Computed values

chalcopyrite magnesium germanium diarsenide / r2SCAN / formation enthalpy: -0.37 eV per atom
Ba2TiRuO6 (P4/mmm) / PBE / formation enthalpy: -2.42 eV per atom
Ga1 In3 S2 Te2 (P3m1, no. 156) / LDA (remark: doubtful: it includes the strain energy of another functional's geometry) / formation enthalpy: -0.37 eV per atom
Mo6 Nb1 W1 (Pmmm, no. 47), superlattice with 1/1 periodicity / PBE+SOC (remark: doubtful: it includes the strain energy of another functional's geometry) / formation enthalpy: -0.04 eV per atom
Be1 Co1 Fe1 Si1 (F-43m, no. 216) / PBEsol / formation enthalpy: -0.60 eV per atom
Ge1 Si1 W1 (Cmme, no. 67), superlattice with 2/2 periodicity / PET-MAD-S 1.6 (machine-learned potential) / formation enthalpy: -0.06 eV per atom
B2 Dy1 Ir3 (P6/mmm, no. 191) / PET-OMat-S (machine-learned potential) / formation enthalpy: -0.69 eV per atom
Mg3 S4 Se2 Zn3 (R3, no. 146), superlattice with 1/1 periodicity / PET-MAD-S 1.6 (machine-learned potential) / formation enthalpy: -1.29 eV per atom
Ag1 Au1 In1 Sn1 (P2/m, no. 10), superlattice with 2/2 periodicity / LAK (remark: doubtful: it includes the strain energy of another functional's geometry) / formation enthalpy: 0.07 eV per atom
cobaltous chloride, two-dimensional crystal / r2SCAN (remark: doubtful: it includes the strain energy of another functional's geometry) / formation enthalpy: -1.02 eV per atom
Hf1 N3 Nb1 Ti1 (P3m1, no. 156) / r2SCAN+rVV10 / formation enthalpy: -1.74 eV per atom
In2 N4 Sc1 Y1 (Cm, no. 8) / r2SCAN / formation enthalpy: -1.01 eV per atom